First-principles data

ordered In<sub>0.8</sub>Al<sub>0.2</sub>As (space group R3m, #160)
functional: DFT (LDA)
remark: doubtful: it includes the strain energy of another functional's geometry
enthalpy of formation: -0.2 eV atom⁻¹

TaTiSi (space group I4/mmm, #139)
functional: r²SCAN+SOC
D(E) averaged from about 0.2 eV below to about 0.2 eV above E<sub>F</sub>: 0.548 states/eV per atom